At the RPBE-D3//r2SCAN+rVV10 level, SiMe3(NMe2) adsorbed on diamond(100)-(2×1), with one H on each dimer atom (associative (non-dissociative) adsorption at 0.99 nm⁻²) (remark: not checked against measurements) shows an electronic adsorption energy ΔE$_{ads}$, exothermic negative of -0.51 eV.
According to ωB97M-V//ωB97X-D3(BJ), the gas-phase F-loss channel [CF$_3$CHFCF$_3$]⁺ → [CF$_3$CHCF$_3$]⁺ (isomerized) + F (parent molecule: 1,1,1,2,3,3,3-heptafluoropropane) (remark: not checked against measurements) has a dissociation energy at 0 K of 1.67 eV.
According to r2SCAN ΔSCF on r2SCAN+rVV10 geometries, an F atom (bonded to Ti of the surface; one of 3 alike) of reacted ClF3 (split into Cl (on Ti) and 3 × F (on Ti)) on clean TiN(100) slab (adsorption density 0.86 nm⁻²) (remark: not checked against measurements; other products may be lower) has a shift in fluorine 1s binding energy, referred to the vacuum level by adding the adsorbate-free surface's work function, from the average for nonequivalent Cl-bonded F atoms in ClF$_3$ vapor of -6.53 eV, an initial-state part of the F 1s shift (relative to F bonded to Cl in gaseous ClF3, the mean over its unlike such atoms, after adding the adsorbate-free surface's work function) of -3.87 eV and a final-state (screening) part of the F 1s shift (relative to F bonded to Cl in gaseous ClF3, the mean over its unlike such atoms, after adding the adsorbate-free surface's work function) of -2.66 eV.
According to scalar-relativistic r2SCAN, an isolated pair of neutral Ni and Zr atoms (lowest electronic state found, positive if the Zr end is positive) has a μ at 1.2 Å separation of 3.42 D, a μ at 1.3 Å separation of 3.83 D, a μ at 1.4 Å separation of 3.73 D, a μ at 1.5 Å separation of 1.61 D, a μ at 1.6 Å separation of 1.66 D and a μ at 1.8 Å separation of 1.74 D.
At the scalar-relativistic PBE0 level, a pair of neutral La and Bi atoms in vacuum (pair energy minus the sum of the isolated-atom energies, lowest state found) (remark: not checked against measurements) shows a V(r = 0.4 Å) of 9719.8 eV, a V(r = 0.45 Å) of 6854.9 eV, a V(r = 0.5 Å) of 4982.7 eV, a V(r = 0.6 Å) of 2738.6 eV, a V(r = 0.7 Å) of 1590.6 eV and a V(r = 0.8 Å) of 976.6 eV.
According to ωB97X-D3(BJ), gaseous InS (name: indium monosulfide) has a R_In–S of 2.263 Å.
According to r2SCAN, missing oxygen atom in a low-density amorphous InGaZnO$_4$ network of 4.75 g/cm³ (168-atom supercell, sample 1) (remark: a learned potential made the glass; not checked against measurements) has a migration energy for long-range transport measured from the global-minimum site, charge state +2 of 1.43 eV.
According to optB88-vdW//r2SCAN+rVV10, the reaction Si-H* + RuCpEt(CO)2 → Si-RuEt(CO)2* + CpH (RuCpEt(CO)2 = dicarbonyl(cyclopentadienyl)(ethyl)ruthenium) on dimerized Si(100)-(2×1) surface saturated with one H atom per dimer atom (1.18 nm² of surface per supercell) (remark: r2SCAN+rVV10 missed its lab check on barriers) has an E$_a$ from the adsorbed state of 1.81 eV and a transition-state energy relative to the separated reactants of 1.13 eV.
At the r2SCAN + T-matrix and Boltzmann transport level, Al-site Bi in α-Al$_2$O$_3$ [R$\bar{3}$c, rhombohedral] (defect charge q = 0, n$_{def}$ = 1 × 10^20 cm^-3, T = 300 K, RTA solution) (remark: this method missed its lab check; may not be converged in the phonon mesh) shows a cut-off frequency below which phonon modes account for 50% of the lattice heat conduction of 5.5 THz and a phonon mean free path ℓ at which the normalised accumulated κ is 50% of 27 nm.
At the r2SCAN-D4//ωB97X-D3(BJ) level, the gas-phase protolysis Pt(CH3)2(cod) + N2H4 → Pt(NH2NH)(CH3)(cod) + CH4 (cod: 1,5-cyclooctadiene) (remark: the same calculation in ωB97M-V missed its lab check on activation energies) shows a Δ‡H at 298 K (singlet PES, referenced to separated reactants) of 128.3 kJ/mol.
According to PBE0-D3(BJ)//ωB97X-D3(BJ), the gas-phase dissociative electron attachment e⁻ + GaBr3(py) → GaBr2(py) + Br⁻ (py: pyridine) (remark: not checked against measurements) has an E$_{th}$ (thermochemical, 0 K) of 0.53 eV.
According to r2SCAN+rVV10, the reaction O-[C2H6ClSi]* + HfCl4 → O-HfCl3* + [C2H6ClSi]Cl at a full inhibitor layer of dichlorodimethylsilane (bound by SiMe2Cl2 + H* → SiC2H6Cl* + HCl; 2.8 per nm²), less one molecule per cell, on amorphous SiO2 with 4.1 OH per nm² (1.45 nm² cell) (remark: one patch of a glass that a learned potential made; the slab has a lower form) has a d$_{TS}$(Si–Cl), reacting atoms of 2.54 Å, a d$_{TS}$(Hf–O), reacting atoms of 2.39 Å, a d$_{TS}$(Si–O), reacting atoms of 1.81 Å and a d$_{TS}$(Hf–Cl), reacting atoms of 2.55 Å.